DFT results

[GGA-PBEsol] ordered Sn₂CdSe₀.₅Te₂.₅ (space group P3m1): average DOS within approximately ±0.4 eV of the Fermi level = 0.213 states/eV per atom, isotropic shear modulus μ (Hill approximation) = 20.55 GPa, Hill-averaged Young's modulus = 54.38 GPa, C11 = 79.97 GPa, C12 = 34.54 GPa, C13 = 41.76 GPa
[r2SCAN+SOC] Hf₂TaV₃N₆ (space group R32), constrained to the Hf₂TaNb₃N₆ lattice: average DOS within approximately ±0.4 eV of the Fermi level = 0.475 states/eV per atom
[SCAN] VNbO₄ (space group Cmm2): average DOS within approximately ±0.4 eV of the Fermi level = 0.356 states/eV per atom, spin polarisation of the electronic states near the Fermi level = 95.80 %, largest local magnetic moment (spin contribution) = 1.780 μ_B
[HSE03] Y2PtAl (space group Amm2): average DOS within approximately ±0.4 eV of the Fermi level = 0.739 states/eV per atom
[DFT-LDA] YMoO₄ (space group C2/c): average DOS within approximately ±0.4 eV of the Fermi level = 0.407 states/eV per atom, spin polarisation of the electronic states near the Fermi level = 44.17 %, largest local magnetic moment (spin contribution) = 0.685 μ_B
[HSEsol] Ta2Nb3HfC6 (space group P3m1): average DOS within approximately ±0.4 eV of the Fermi level = 0.269 states/eV per atom
[HSEsol] BaCu2O3 (space group Cmmm): average DOS within approximately ±0.4 eV of the Fermi level = 0.209 states/eV per atom
[HSE] Hf₈Rh₂AgAu (space group I4/mmm): average DOS within approximately ±0.4 eV of the Fermi level = 0.446 states/eV per atom, highest Γ-point phonon frequency of the simulation cell = 178.2 cm^-1, ΔE_mix vs. P4/mmm Hf₄RhAu and P4/mmm Hf₄RhAg = -1.673 meV atom⁻¹
[DFT-LDA] Sr2Ag8ZnHg (space group P-6m2): average DOS within approximately ±0.4 eV of the Fermi level = 0.373 states/eV per atom, ΔE_mix vs. P6̄m2 SrAg₄Zn and P6̄m2 SrAg₄Hg = 1.488 meV atom⁻¹
[vdW-DF-cx] Zr₂CO (space group P4mm), constrained to the Zr₂CN lattice: average DOS within approximately ±0.4 eV of the Fermi level = 0.320 states/eV per atom
[r²SCAN] TiNb2Al9 (space group Fmmm), at 2.5 GPa: average DOS within approximately ±0.4 eV of the Fermi level = 0.262 states/eV per atom
[rSCAN] Ba2Ga3Si (space group P6/mmm), -3% biaxial strain in the (11-20) plane, other dimensions held: average DOS within approximately ±0.4 eV of the Fermi level = 0.444 states/eV per atom